Simulation summary

DFT-PBE predicts that Na₂Cu₂Si₄O₁₁ [No. 2] has an E_f of -2.15 eV/atom.